DFT results

When cubic MgRuCuGa (space group F4̄3m) is calculated with DFT-r2SCAN, the imaginary dielectric function ε_2 (interband only) at 3 eV is 9.6 and the imaginary dielectric function ε_2 (interband only) at 5 eV is 8.6.
When orthorhombic BaP₆N₁₂H₄ (space group Fmm2) is calculated with r²SCAN+SOC, the magnitude of the valence-band spin splitting is 0.00 meV and the conduction band spin-splitting energy is 0.00 meV.
When MgNi2Ge (space group Cmcm) is calculated with DFT-r2SCAN, the E_f is -0.3 eV/atom.
We ran DFT-r2SCAN on monoclinic Cu₈Al₂Si (space group C2/m) and found that its real part of the dielectric function at 633 nm is -8.3 and its ε_2 at 633 nm is 12.
We ran r²SCAN+rVV10 on monoclinic K₃TiBr₇ (space group Cm) and found that its CBM effective mass is 7.50 m0.
We ran DFT-r2SCAN on cubic TiWMn₂ (space group Fm3̄m) and found that its Ti–Mn nearest-neighbor distance is 2.57 Å and its W–Mn nearest-neighbor distance is 2.57 Å.
When hexagonal BaCaReN₃ (space group P6₃/mmc) is calculated with DFT-r2SCAN, the Re–N nearest-neighbor distance is 1.79 Å, the Ca–N nearest-neighbor distance is 2.49 Å and the Ba–N nearest-neighbor distance is 3.12 Å.
We ran DFT-r2SCAN on ScPtGaSi (space group Amm2) and found that its unscreened Drude plasma energy is 3.59 eV, its lowest unscreened intraband plasma energy over electric-field directions is 3.28 eV, its lowest plasmon energy ħω_pl is 17.15 eV, its solar absorptance α_s (opaque) is 46 %, its VLT (10 nm film) is 20 % and its width of the hyperbolic region is 0.00 eV.
We ran DFT-r2SCAN on orthorhombic Sc₂Pt₄AlGe (space group Amm2) and found that its imaginary dielectric function ε_2 (interband only) at 0.5 eV is 27, its imaginary dielectric function ε_2 (interband only) at 0.75 eV is 18, its imaginary dielectric function ε_2 (interband only) at 1 eV is 14, its imaginary dielectric function ε_2 (interband only) at 1.25 eV is 17, its imaginary dielectric function ε_2 (interband only) at 1.5 eV is 21 and its imaginary dielectric function ε_2 (interband only) at 2 eV is 21.
When cubic LiNbIrAl (space group F4̄3m) is calculated with r²SCAN shifted to the HSE06 gap, the zero-frequency electronic refractive index is 4.46, the high-frequency dielectric constant ε_∞ is 19.9, the refractive index at a wavelength of 589 nm is 5.64, the photon energy at which the direct absorption coefficient reaches 1 μm⁻¹ is 1.53 eV, the calculated optical absorption onset relative to E_g is 0.89 eV and the photon energy at which the direct absorption coefficient reaches 10 μm⁻¹ is 1.73 eV.
We ran DFT-r2SCAN on Tl2Ni(CN)4 (space group P21/c) and found that its shear modulus is 7.5 GPa, its tensile modulus is 20.0 GPa, its ν is 0.33, its density is 4.74 g cm⁻³, its bulk modulus (K) is 18.4 GPa and its elastic anisotropy index Aᵁ is 2.1.
We ran r²SCAN+SOC on Ca4ZrN4 (space group P-1) and found that its electronic band gap at the r2SCAN+SOC level is 1.63 eV.